Relaxed structures from a DFT study of the reaction Ti(NMe2)4 → Ti(NMe2)3* + NMe2* (dissociative adsorption) on bare RuO2(110)

They can include metastable forms and reference structures, such as a clean host or a free molecule. Learned potentials proposed many of the starting structures, and made any amorphous part.

A slab (C8H24N4O72Ru36Ti, net moment 9.4 μB), relaxed in r2SCAN+rVV10 with the first 36 atoms held:
145
Lattice="11.253 0 0 -4.1649 10.4539 0 0 0 30" pbc="T T F"
O 0 0 6
O 8.683 1.742 6
O 6.114 3.484 6
O 3.544 5.227 6
O 0.975 6.969 6
O -1.594 8.711 6
O 2.367 0.725 7.229
Ru 4.341 0.871 7.229
Ru 9.968 0.871 7.229
O 6.316 1.017 7.229
O -0.202 2.468 7.229
Ru 1.772 2.613 7.229
Ru 7.398 2.613 7.229
O 3.746 2.759 7.229
O 8.481 4.21 7.229
Ru -0.797 4.356 7.229
Ru 4.829 4.356 7.229
O 1.177 4.501 7.229
O 5.911 5.952 7.229
Ru 2.26 6.098 7.229
Ru 7.886 6.098 7.229
O -1.392 6.244 7.229
O 3.342 7.694 7.229
Ru -0.31 7.84 7.229
Ru 5.316 7.84 7.229
O 7.29 7.986 7.229
O 0.773 9.436 7.229
Ru -2.879 9.582 7.229
Ru 2.747 9.582 7.229
O 4.721 9.728 7.229
O 0 0 8.457
O 8.683 1.742 8.457
O 6.114 3.484 8.457
O 3.544 5.227 8.457
O 0.975 6.969 8.457
O -1.594 8.711 8.457
O 4.359 0.877 9.111
O 1.785 2.625 9.106
O -0.786 4.367 9.1
O 7.882 6.12 9.103
O 5.317 7.86 9.118
O 2.764 9.592 9.116
Ru 3.052 1.759 10.34
Ru 0.515 3.483 10.341
O 8.091 3.645 10.348
Ru -2.082 5.239 10.305
Ru 1.49 10.45 10.346
Ru 0.011 0.01 10.399
O 1.984 0.158 10.359
O 6.72 1.606 10.395
Ru 8.692 1.758 10.393
O -0.581 1.9 10.362
O 4.144 3.351 10.398
Ru 6.121 3.497 10.413
O 1.58 5.089 10.39
Ru 3.553 5.242 10.407
O 5.525 5.386 10.366
O -0.995 6.835 10.388
Ru 0.983 6.981 10.408
Ru 6.585 6.995 10.353
O 2.956 7.128 10.363
O 7.69 8.576 10.399
Ru -1.585 8.725 10.412
Ru 4.036 8.72 10.377
O 0.391 8.866 10.364
O 5.118 10.317 10.401
O 4.337 0.867 11.543
O -0.795 4.357 11.532
O 1.774 2.607 11.618
O 7.879 6.092 11.558
O 5.301 7.824 11.632
O 2.734 9.564 11.643
O 0.051 0.043 12.307
O 8.705 1.814 12.302
O 3.582 5.293 12.325
O 1.013 7.027 12.329
O 6.144 3.545 12.353
O -1.536 8.76 12.352
Ru 4.354 0.897 13.388
Ru -0.784 4.401 13.374
Ru 7.903 6.118 13.408
Ru 10.016 0.966 13.497
O 6.311 1.059 13.507
O 3.763 2.752 13.538
O 1.166 4.526 13.495
O 7.326 7.995 13.5
O 2.394 0.746 13.629
O -0.19 2.55 13.595
Ru 1.789 2.646 13.61
Ru 7.399 2.64 13.605
Ru 2.272 6.122 13.622
O -1.393 6.255 13.568
Ru 5.36 7.857 13.604
Ru -2.846 9.586 13.582
Ru 2.753 9.637 13.612
O 4.75 9.768 13.567
O 8.517 4.233 13.655
Ru 4.832 4.379 13.652
O 5.947 5.992 13.705
O 3.374 7.744 13.744
Ru -0.284 7.856 13.677
O 0.797 9.49 13.716
O 8.683 1.593 14.828
O 6.083 3.498 14.755
O 3.483 5.171 14.766
O 0.935 6.883 14.78
O -1.564 8.677 14.771
O 6.938 10.393 14.836
N 1.826 2.776 15.5
Ti 5.148 10.284 15.62
N 5.567 8.093 15.707
N 2.914 9.925 15.759
H 5.414 0.776 15.943
H 1.012 4.656 15.929
H 7.634 8.64 15.92
H 3.012 1.132 15.977
H 6.977 1.605 16.026
H -0.141 3.304 15.966
H 7.3 6.898 15.976
H 3.786 6.985 16.028
H 2.33 7.891 15.999
H 3.833 2.705 16.076
C 0.887 3.604 16.216
C 6.456 0.697 16.294
C 2.887 2.182 16.272
C 6.92 7.9 16.251
C 2.171 8.856 16.446
H 1.095 9.056 16.379
H 5.249 6.173 16.515
C 4.748 7.147 16.479
H 0.485 0.897 16.923
H 2.676 2.225 17.343
H 1.02 3.516 17.295
H 6.87 7.923 17.345
N 9.838 0.188 17.419
H 6.406 0.627 17.387
H 4.624 7.507 17.508
H 2.436 8.814 17.509
C -0.117 0.693 17.807
H 3.922 9.864 18.282
H -0.214 1.615 18.398
H -3.747 10.414 18.429
C 4.872 10.31 18.575
H 8.819 0.749 19.179
H 5.396 9.595 19.226
